Computed values

Q: What does RPBE on r2SCAN geometries give for the recoil ejection of Cl from the surface of pristine Mo(100) after an uptake of 1.3 Cl atoms nm⁻² (primary knock-on atom Cl in the topmost position, 2 Cl–Mo bonds to the slab, directed along the normal toward vacuum, 0.79 nm² cell, 0 K) (remark: the same calculation in r2SCAN missed its lab check on differences between elements' cohesive energies)?
A: The frozen-atom removal energy (to take neutral Cl far away with every atom frozen) is 4.19 eV.

Task: estimate the r2SCAN result for a vanadium dopant on an Al site in alpha-alumina (R-3c) (net spin moment: 1 μB for charge +1, 2 μB for charge 0) (remark: such values missed their lab check).
Answer: relaxation energy (charge +1, from the geometry of charge 0) 1.10 eV, Huang Rhys factor (charge +1, from the geometry of charge 0) 13, effective phonon energy (charge +1, along the +1/0 configuration coordinate) 75 meV, relaxation energy (charge 0, from the geometry of charge +1) 1.19 eV, Huang Rhys factor (charge 0, from the geometry of charge +1) 14 and effective phonon energy (charge 0, along the +1/0 configuration coordinate) 76 meV

Task: estimate the r2SCAN+rVV10 result for polar orthorhombic HfO2 (space group 29) with cation-site Y at 6.25% and compensating O vacancies on 1.56% of the O sublattice (film orientation (111), biaxial strain -2%, one Hf30Y2O63 SQS, switching path: uniform, via Pbcm, oxygen through the cation planes).
Answer: volume per cation site (at the transition state) 32.21 Å³ and calculated band gap (at the transition state) 3.74 eV

Task: estimate the rev-vdW-DF2//r2SCAN+rVV10 result for the ligand transfer O* + GeF4 → O-GeF3* + F*, which hands F to a top Hf atom (originally bonded to 6 O) on bare (-111) surface of monoclinic HfO2 (in-plane supercell area: 1.31 nm2) (remark: not checked against measurements; a higher saddle may lie on the way; the saddle covers only a later part of the step).
Answer: activation barrier (from the adsorbed state) 0.00 eV, transition-state energy (relative to the separated reactants) -2.26 eV and overall barrier (largest rise from any state to a later one) 0.00 eV

Task: estimate the harmonic transition-state theory on rev-vdW-DF2 result for the reaction Ru(EtCp)(dmpd)* → Ru(dmpd)* + (EtCp)* on Ru(10-15) precovered with 5.9 O per nm² (1.69 nm² cell, dmpd: 2,4-dimethylpentadienyl) (remark: this method missed its lab check on clean surfaces' barriers; the barrier may be far too high, as the path may not begin at the reactant's lowest pose; the layer rearranges into a higher form than its reference, and a lower one may exist; the search may have missed a lower arrangement of the layer; may be too fast, as any rise to the separated fragments isn't counted).
Answer: log10 of the reaction probability per collision from the gas (300 °C, if the layer doesn't block it) 0.0

Q: What does r2SCAN+rVV10 give for the band of the Si-O stretch of OH bonded to Si (mixed with the bend of OH bonded to Si; motion of the slab's own bonds; the lower in wavenumber of 2 such; 2 modes per cell) at the reacting site before the step O-SiMe3* + AlMe2(OiPr) → O-AlMe(OiPr)* + SiMe4 (earlier: SiMe3(NMe2) binds at O-H and loses NMe2 as HNMe2) on α-cristobalite SiO2(101) with 4.9 single silanols per nm² (1.6 nm² cell) (remark: such values missed their lab check in r2SCAN+rVV10)?
A: The harmonic wavenumber (intensity-weighted mean) is 907 cm-1 and the harmonic wavenumber with D in place of H is 883 cm-1.

Task: estimate the r2SCAN result for ordered As-for-P substitution (1 per 8 P sites) in InP (indium phosphide) (F-43m) (charge-neutral In8P7As cell with F-43m symmetry, sheared on the (111) plane in the [11-2] direction, remaining stresses relaxed to zero).
Answer: strain energy (at 1.4% shear strain) 0.4 meV/atom, strain energy (at 3.5% shear strain) 2.5 meV/atom, strain energy (at 7% shear strain) 9.8 meV/atom, strain energy (at 10.5% shear strain) 21.1 meV/atom, strain energy (at 14% shear strain) 36.1 meV/atom and strain energy (at 17.5% shear strain) 54.1 meV/atom

Q: What does DD-PBE0 on HSE06 geometries give for a Ni dopant on a Ti site (Ni_Ti) in antiferrodistortive strontium titanate (charge -2, spin 1, about C4h symmetry, nucleus: Ti with 6 O at 1.82 to 2.05 Å, 3.85 Å from the atom with the most spin, mean of 6 alike) (remark: not checked against measurements; some of the distortion may be the host's own)?
A: The quadrupole coupling eQVzz/h of ⁴⁷Ti is -15.7 MHz.

Q: What does HISS give for a vacant Al site near the interface of Si3N4 on both polar faces of Al0.25Ga0.75N (3.2 Å into the Al0.25Ga0.75N from interface 1, the metal face, (0001), of Al0.25Ga0.75N against Si3N4, at a site bonded to 4 N, Fermi level at the VBM of Al0.25Ga0.75N, against fcc Al) (remark: one site in one model; a broken-symmetry spin state; a hybrid's energy for a metal is a doubtful reference; not checked against measurements)?
A: The formation energy (charge +1) is 8.15 eV.

Q: What does r2SCAN give for a pair made of a S dopant on a N site and a Li dopant on an Al site (S_N–Li_Al) in wurtzite aluminum nitride (P6_3mc) (lowest-energy configuration for each charge state) (remark: not checked against measurements)?
A: The lowest principal value of the elastic dipole (positive if it expands the crystal) (charge 0) is 12.4 eV, the middle principal value of the elastic dipole (positive if it expands the crystal) (charge 0) is 19.3 eV and the highest principal value of the elastic dipole (positive if it expands the crystal) (charge 0) is 19.7 eV.

Task: estimate the r2SCAN on r2SCAN+rVV10 geometries result for a Pca2_1 Hf0.5Zr0.5O2 (111) slab in vacuum (6 cation layers) (polar axis c, Hf and Zr in alternate planes, with 1 × (OH⁻ added on the positive face and H⁺ added on the negative face), doped with 1 La for Hf and 1 interstitial H per 45 Å² cell, dopants in the outermost cation layer at the polarization's negative face) (remark: not checked against measurements).
Answer: solution energy (taking up hexagonal La2O3 and H2O and giving off monoclinic HfO2) -1.817 eV per La

Q: What does ωB97X-D3(BJ) give for the gas-phase abstraction Ru(cymene)(chd) + OH → Ru(cyclo[C(CH(CH2)(CH3))CHCHC(CH3)CHCH])(chd) + H2O (chd: 1,3-cyclohexadiene, cymene: p-cymene)?
A: The C-H distance (reacting bond in the first reactant) is 1.10 Å, the C-H Mayer bond order (reacting bond in the first reactant) is 0.97, the Hirshfeld charge on the Ru in the first reactant is 0.32 e and the Hirshfeld charge on the C at the reaction site in the first reactant is -0.12 e.

Q: What does RPBE//rev-vdW-DF2 give for Rh(C2H4)2(acac) adsorbed on Rh(111) precovered with 10.2 Si per nm² (1.57 nm² cell, acac: acetylacetonate) (remark: the same calculation in rev-vdW-DF2 missed its lab check on clean surfaces; the surface itself rearranges; a bond is so stretched that an adsorbate may be little more than its pieces; an adsorbed state may be short-lived)?
A: The adsorption energy (negative if bound) is -1.48 eV.

Q: What does harmonic transition-state theory on rev-vdW-DF2 give for the reaction CoCp(CO)2* → CoCp(CO)* + CO* on Co/Si-terminated CoSi(100) precovered with 2.6 N(CH3)2 per nm² (periodic surface cell of 1.56 square nanometres) (remark: this method missed its lab check on clean surfaces' barriers; an adsorbed state may be short-lived; no saddle, as the path falls straight to the products; may be too fast, as any rise to the separated fragments isn't counted)?
A: The log10 of the forward rate constant in s⁻¹ (200 °C) is 11.5, the log10 of the forward rate constant in s⁻¹ (300 °C) is 11.9 and the log10 of the forward rate constant in s⁻¹ (400 °C) is 12.1.

Task: estimate the HISS result for an O dangling bond (backed by one Si) near the interface of amorphous SiO2 on monolayer MoS2 (1.1 Å into the amorphous SiO2 from interface 2, total charge 0, reaction: O-H + H′2 → O-H′ + HH′) (remark: one path at one site in one model; the same calculation in HSE06 missed its lab check).
Answer: forward barrier 3.25 eV, reverse barrier 3.20 eV and reaction energy (final less initial state) 0.05 eV

Q: What does r2SCAN+rVV10 with HSE06 band edges give for a La dopant on a Pb site (La_Pb) in clausthalite (lead selenide) (at the chemical-potential limit giving the lowest formation energy, Δμ(La) = -3.87 eV, Δμ(Pb) = 0 eV (elemental references)) (remark: not checked against measurements)?
A: The formation energy with Fermi level at valence band top (charge +1) is -0.53 eV and the formation energy with Fermi level in mid gap is -0.17 eV.